Simulation summary

According to HSE, Sc_Si-C_i in 4H-SiC (lowest formation energy configuration for each q) (remark: not checked against measurements) has a transition level above valence band (+1/0) of 1.60 eV, a pressure coefficient of the transition level's height above the valence band (+1/0) of 1 meV/GPa and a pressure coefficient of the transition level's depth below the conduction band (+1/0) of 1 meV/GPa.
At the optB88-vdW//rev-vdW-DF2 level, the reaction TiF4(g) + 7/2 SiCl4(g) + 15/2 H2(g) → TiSi2(s) + SiHF3(g) + 1/2 SiF2(g) + 14 HCl(g) (remark: this method missed its lab check, putting depositions too far uphill) shows an electronic reaction energy of 11.03 eV, a reaction free energy with each gas at 1 bar (200 °C) of 8.20 eV, a reaction free energy with each gas at 1 bar (300 °C) of 7.61 eV and a reaction free energy with each gas at 1 bar (400 °C) of 7.01 eV.
According to LAK on r2SCAN geometries, an H atom (of a hydroxyl; nearest O at 0.994 and 1.67 Å; its O has Zn at 1.94 Å (which has 4 O), Zn at 2.01 Å (4 O), Zn at 2.10 Å (4 O)) at interstitial H (charge +1; as a hydroxyl; nearest metals Zn at 2.5 Å, Ga at 2.5 Å, Zn at 2.5 Å, Zn at 2.6 Å and Zn at 2.7 Å) in amorphous Ga-Zn oxide (Ga:Zn = 1:5) (remark: such values missed their lab check, which had only other elements; a learned potential made the glass) has a quadrupole coupling C_Q of ²H of 0.204 MHz and a field-gradient asymmetry η of 0.07.
At the RPBE on rescaled r2SCAN geometries level, the F_i defect in IrSi in Pnma (another low-energy configuration, F with 1 neighboring Si, 1.07 Å from the closest Si site of the perfect crystal) (remark: not checked against measurements) shows a relative energy (above r2SCAN's most stable site, which has F next to 1 Si and 1 Ir, host Si displaced off the lattice sites; without zero-point energy) of 0.08 eV.
According to rev-vdW-DF2, CC(O)CC(O)O adsorbed on Ir(100) has a shortest bond from adsorbate C to surface Ir of 1.93 Å, a shortest bond from adsorbate O to surface Ir of 2.10 Å, a longest C-C bond length within the adsorbate of 1.53 Å and a longest C-O bond length within the adsorbate of 1.44 Å.
At the r²SCAN level, the Rh_Ta defect in orthorhombic Ta3N5 (8f Wyckoff site, 6 N neighbours, mean distance 2.09 Å) (remark: this charge state isn't settled) shows a distance from the Rh atom to its nearest neighbour, N (charge +3) of 1.96 Å, a displacement of the Rh atom from the lattice site (charge +3) of 0.09 Å, a distance from the Rh atom to its nearest neighbour, N (charge +2) of 1.98 Å, a displacement of the Rh atom from the lattice site (charge +2) of 0.19 Å, a distance from the Rh atom to its nearest neighbour, N (charge -1) of 2.00 Å and a displacement of the Rh atom from the lattice site (charge -1) of 0.09 Å.
According to r2SCAN+rVV10, a shorted capacitor of tetragonal (P4mm) PbZr0.5Ti0.5O3 (001) between Rh-ended RhAl(001) electrodes (16 cation planes thick, ending in (Zr,Ti)O2 below and PbO above, ordered alloy, CsCl-type RhAl strained to fit the film, abrupt single-domain model, polarized away from the top interface, planes counted from the interface that the polarization points away from) (remark: not checked against measurements; the electrode is strained by up to 5.2%) has a mean cation Bader charge in cation plane 13 of 1.40 e, a mean cation Bader charge in cation plane 14 of 2.47 e, a mean cation Bader charge in cation plane 15 of 1.40 e and a mean cation Bader charge in cation plane 16 of 2.19 e.
At the r²SCAN level, one impact of a neutral 50 eV Ar atom on Si(100)-(2×1), with one Br on each dimer atom (incident at 30° from the normal, on a line that passes 1.79 Å from Br 2.1 Å above the top and 1.40 Å from Si at the top, slab at 0 K, at the moment of the greatest force on the projectile) (remark: not checked against measurements; one trajectory, not a mean) shows a potential energy (relative to the slab at rest and the projectile far away) of 24.97 eV.
At the HSE06 ΔSCF level, an O atom (bonded to 4 Hf at 2.06 to 2.65 Å; 2.5 Å from the defect's centre; 5.2 Å into the amorphous HfO2 from the interface) at interstitial H (charge +1; 4.0 Å into the amorphous HfO2 from the interface) in a stack of amorphous HfO2 on amorphous SiO2 (remark: atoms' shifts narrowly missed their lab check; one small model of the interface; includes a wider rearrangement of the stack) shows a core-level O 1s binding-energy shift (relative to the same atom without the defect) of -0.07 eV.
According to r2SCAN+rVV10//rev-vdW-DF2, N2H4 adsorbed on C6H6-precovered Mo(110) with 1.7 C6H6 per nm² (1.75 nm² of surface per periodic cell) (remark: the same calculation in rev-vdW-DF2 missed its lab check on clean surfaces) has an adsorption energy (negative if bound) of -1.46 eV.
According to GGA-PBEsol, the band of the antisymmetric Si-C stretch of CH3 bonded to Si (mixed with the rock of CH3 bonded to Si; 2 modes per cell) at the reacting site after the step O-H* + SiMe3(NMe2) → O-SiMe3* + HNMe2 on Si0.5Ge0.5(100), with OH on each dimer's Si and H on its Ge, on alternate sides of the row (1.2 nm² cell) (remark: one random arrangement of the alloy; the product may have lower forms) has a mean length of the stretching bonds of 1.869 Å.
At the ωB97X-D3(BJ) level, the reactant complex of the gas-phase protolysis Hf(N(CH3)2)3Cp + HCOOH → Hf(N(CH3)2)2(HCOO)Cp + HN(CH3)2 (calculated as a singlet) shows an entropy at 298 K and 1 bar relative to the separated reactants of -180.6 J/(mol K) and a total Hirshfeld charge on the first reactant's atoms of 0.16 e.
At the r2SCAN+rVV10 level, Nb_6/α-cristobalite SiO2(101) with 4.9 single Si–OH groups per nm² (most favorable adsorption geometry found, cluster unreacted with the surface) (remark: this method missed its lab check; may include a change of the surface itself; rests on an intact structure that is metastable against reacting with the surface) shows an energy to detach one atom as an isolated adatom of 3.92 eV.
At the PBE0-D3(BJ) on r2SCAN+rVV10 geometries level, the reaction S-S + NH3 → S-NH2 + H-S of one molecule with one S-S bond in vitreous GeS2 (at one 2.05 Å bond picked for a low transition state and for a low product, with the attacked S bonded to 1 S and 1 Ge, and the leaving S to 1 S and 1 Ge at an angle of 104° to the bond) (remark: barely checked against measurements; a learned potential made the glass; other bonds change too; probably about 0.2 eV too low, to judge by coupled cluster on molecules) shows a transition-state energy (relative to the free gas and the empty glass) of 0.46 eV.
According to ωB97X-D3(BJ), gaseous V(vinyl)4⁻ (triplet, anion of: tetravinylvanadium) has a V-C distance (center to ligand) of 2.084 Å, a smallest C-V-C angle of 109 degrees and a largest C-V-C angle of 110 degrees.
According to LAK on r2SCAN geometries, an O atom (neighbours Ga at 1.90 Å (which has 5 O), In at 2.10 Å (4 O), In at 2.25 Å (6 O); 2.46 Å from the defect) at an O vacancy with one H 4.1 Å away (charge -1; as H on metal; the missing O was bonded to 1 In and 2 Ga; the metals nearest to the vacant site are In at 1.6 Å, In at 1.6 Å, In at 2.9 Å, In at 3.2 Å and Ga at 3.5 Å) in amorphous indium-gallium oxide (2:1 In:Ga) (remark: such values missed their lab check; a learned potential made the glass; metals trap two of the electrons, and in HSE06 such forms are almost never as stable as charge +1) has a quadrupole coupling C_Q of ¹⁷O of 3.81 MHz and a field-gradient asymmetry η of 0.67.
According to HSE06 on r2SCAN geometries, a Ga atom (bonded to 4 O; 2.46 Å from the defect) at interstitial H (charge +1; as a hydroxyl; nearest metals Zn at 2.3 Å, Ga at 2.5 Å, Ga at 2.6 Å, Zn at 2.7 Å and Ga at 3.1 Å) in a-In–Ga–Zn–O with cation ratio In:Ga:Zn = 1:3:6 (remark: such values missed their lab check; a learned potential made the glass) has a quadrupole coupling C_Q of ⁷¹Ga of -28.4 MHz.
According to PBEsol ΔSCF on r2SCAN geometries, an O atom (bonded to 2 Hf at 2.03 to 2.16 Å and 1 Zr at 2.05 Å; 2.9 Å from the defect's centre; 4.2 Å into the orthorhombic Hf0.5Zr0.5O2 from the electrode's outer plane that the polarization points away from) at Al on Zr's site (3.1 Å into the orthorhombic Hf0.5Zr0.5O2 from the electrode's outer plane that the polarization points away from) in a stack of orthorhombic Hf0.5Zr0.5O2 between TiN(111) electrodes with 5.6 more O per nm² (remark: atoms' shifts narrowly missed their lab check; one small model of the interface; the oxide has a head-to-head domain wall) has a core-level O 1s binding-energy shift (relative to the same atom without the defect) of -0.47 eV, an initial-state part of the O 1s shift (relative to the same atom without the defect) of -0.54 eV and a final-state (screening) part of the O 1s shift (relative to the same atom without the defect) of 0.07 eV.
At the r²SCAN level, Rh on Ti's site in Ti2AlC in P63/mmc shows a Bader charge of Rh of -0.89 e, a magnetic moment of Rh of 0 μB, a relaxation volume of -5.9 Å³, a shortest Rh-C distance of 2.18 Å and a shortest Rh-Al distance of 2.75 Å.
According to G0W0@ωB97X-D3(BJ)//ωB97X-D3(BJ), gaseous NbCl5(C2H4) (name: pentachloro(ethylene)niobium) (remark: not checked against measurements) has a binding energy of occupied level 7 (counted from the highest, with levels of like energy grouped) of 13.6 eV, a binding energy of occupied level 8 (counted from the highest, with levels of like energy grouped) of 14.1 eV, a binding energy of occupied level 9 (counted from the highest, with levels of like energy grouped) of 14.2 eV, a binding energy of occupied level 10 (counted from the highest, with levels of like energy grouped) of 15.7 eV, a binding energy of occupied level 11 (counted from the highest, with levels of like energy grouped) of 17.2 eV and a binding energy of occupied level 12 (counted from the highest, with levels of like energy grouped) of 20.4 eV.
According to r2SCAN+rVV10, SiH3(NMe2) adsorbed on zinc-blende ZnS(110), with one H2S for each top Zn, a third of them split into SH and H (coverage 0.82 per nm², reacted: SiC2H10N (with H from the surface, unbound)) (remark: not checked against measurements; the surface is metastable, as it has a lower form; other products may be lower) has a reactive adsorption energy from the gas (negative if exothermic) of -0.88 eV.
At the RPBE on r2SCAN geometries level, Pt diffusing by the vacancy mechanism in NbSi2 in P6_222 (substitutional on the Si site, paired with V_Si) (remark: not checked against measurements) shows a solute-vacancy binding energy (positive if they attract) of 0.36 eV.
According to LAK on r2SCAN geometries, an O atom (bonded to 3 Ga and 1 Zn at 1.92 to 2.25 Å) in amorphous gallium-zinc oxide (5:1 Ga:Zn) (melt-quench model no. 4, without defects) (remark: such values missed their lab check; a learned potential made the glass) has a quadrupole coupling C_Q of ¹⁷O of -2.51 MHz.
According to LAK ΔSCF on r2SCAN geometries, an O atom (of a hydroxyl; neighbours Zn at 2.06 Å (which has 4 O), Zn at 2.15 Å (4 O), In at 2.25 Å (6 O); H at 0.973 Å; 0.97 Å from the defect) at interstitial H (charge +1; as a hydroxyl; nearest metals Zn at 2.4 Å, Zn at 2.5 Å, In at 2.6 Å, Ga at 2.6 Å and Ga at 2.8 Å) in a-In–Ga–Zn–O with cation ratio In:Ga:Zn = 4:1:1 (remark: a learned potential made the glass; without the cell's charged background, about 0.2 eV higher per unit of positive charge) has a core-level O 1s binding-energy shift (relative to its element's mean in the defect-free film) of 2.12 eV.